According to DFT-PBEsol, a (10-10)-oriented Cl3CsMg surface (P63/mmc, No. 194) (6.2 Å film) has a specific surface energy of 0.11 J m⁻².
At the PET-OMat-S (machine-learned potential) level, a (110)-oriented Al2N3Y surface (Cmc21, No. 36) (10.0 Å film) shows a specific surface energy of 1.56 J m⁻².
At the DFT-PBEsol level, the (11-20) surface of FeCoNi (P3m1) (4.9 Å film) shows a specific surface energy of 2.71 J m⁻².
At the DFT-PBEsol level, a (11-20)-oriented wurtzite AsGa surface (8.0 Å film) shows a specific surface energy of 0.60 J m⁻². Measurements on AsGa (F-43m) find a surface energy of 0.76 J/m² (single crystal, (110) face, double cantilever beam).
At the DFT-PBE level, a (111)-oriented fcc Cu surface (4.1 Å film) shows a specific surface energy of 1.27 J m⁻². In the lab, Cu (Fm-3m) shows a mean surface energy of 1.75 J/m² (in ultra high vacuum or helium).
According to PET-MAD-S 1.6 (machine-learned potential), a (100)-oriented GaZr2 surface (I4/mcm, No. 140) (13.2 Å film) has a specific surface energy of 2.16 J m⁻².
According to DFT-PBEsol, a (001)-oriented CoNi surface (Fd-3m, No. 227) (5.2 Å film) has a specific surface energy of 2.86 J m⁻².
At the DFT-r2SCAN level, a (11-20)-oriented Mg3P2 surface (P-3m1, No. 164) (10.3 Å film) (remark: doubtful: it includes the strain energy of another functional's geometry) shows a specific surface energy of 0.98 J m⁻².
At the DFT-PBEsol level, a (100)-oriented AgCuPdSn surface (Pmn21, No. 31) (6.8 Å film) shows a specific surface energy of 1.05 J m⁻².
According to DFT-PBE, a (110)-oriented fcc Au surface (22.9 Å film) (remark: doubtful: it includes the strain energy of another functional's geometry) has a specific surface energy of 0.87 J m⁻². When Au (fcc, Fm-3m) is measured, the mean surface energy is 1.4 J/m² (solid surface tension).
At the DFT-PBE level, a (110)-oriented Au2Br3Cl3Cs2 surface (Fmm2, No. 42) (16.1 Å film) shows a specific surface energy of 0.07 J m⁻².
At the DFT-PBEsol level, the (100) surface of α-cristobalite SiO2 (P43212) (12.6 Å film) shows a specific surface energy of 2.03 J m⁻². In the lab, SiO2 (phase not stated) shows a mean surface energy of 0.287 J/m² (surface free energy in vacuo).
According to WC, a (10-11)-oriented GeSb2Te4 surface (R-3m, No. 166) (3.7 Å film) (remark: doubtful: it includes the strain energy of another functional's geometry) has a specific surface energy of 0.46 J m⁻².
At the DFT (LDA) level, a (100)-oriented tetragonal O2Zr surface (9.1 Å film) (remark: doubtful: it includes the strain energy of another functional's geometry) shows a specific surface energy of 1.73 J m⁻². In experiments on O2Zr (tetragonal, P42/nmc), the mean surface energy is 0.9 J/m² (nanostructure, surface enthalpy, nanocrystalline samples, area from XRD crystallite size, oxide melt solution calorimetry).
According to PBE+D3(BJ), a (001)-oriented KS2Sb surface (C2/c, No. 15) (8.9 Å film) (remark: doubtful: it includes the strain energy of another functional's geometry) has a specific surface energy of 0.30 J m⁻².
At the non-SCC DFTB+LJ (tight binding) level, the (11-20) surface of w-BN (P63mc) (8.9 Å film) shows a specific surface energy of 1.48 J m⁻².
According to PET-OMat-S (machine-learned potential), a (11-20)-oriented AlCuNi surface (P3m1, No. 156) (4.0 Å film) has a specific surface energy of 1.65 J m⁻².
At the DFT-PBE level, a (010)-oriented C2CoY surface (Amm2, No. 38) (6.8 Å film) shows a specific surface energy of 2.34 J m⁻².
At the r2SCAN+D3(BJ) level, a (110)-oriented cubic AlAs surface (6.0 Å film) shows a specific surface energy of 1.05 J m⁻².
At the MACE-MPA-0 (machine-learned potential) level, a (110)-oriented CoNiW2 surface (Pmmm, No. 47) (4.3 Å film) shows a specific surface energy of 2.32 J m⁻².
According to DFT-r2SCAN, the (100) surface of TiVSi2 (Immm) (3.4 Å film) (remark: doubtful: it includes the strain energy of another functional's geometry) has a specific surface energy of 1.92 J m⁻².
At the SevenNet-l3i5 (machine-learned potential) level, a (100)-oriented HfO2 surface (P42/nmc, No. 137) (7.2 Å film) shows a specific surface energy of 0.94 J m⁻².
According to PET-OMAD-S (machine-learned potential), the (11-20) surface of ZrSiC2 (P3m1) (6.6 Å film) has a specific surface energy of 1.28 J m⁻².
At the DFT-PBE level, the (110) surface of Hf3TiC2N2 (P4mm) (6.8 Å film) shows a specific surface energy of 1.46 J m⁻².